DFT results

Within r²SCAN+rVV10, the interface between Rh (111) and Sr-terminated SrSnO₃ (010) (orthorhombic perovskite type) is found to have a spacing of 2.35 Å.
Sn(100) on MgO(001) (rock salt structure) was studied in r²SCAN+rVV10, where its spacing equals 3.10 Å.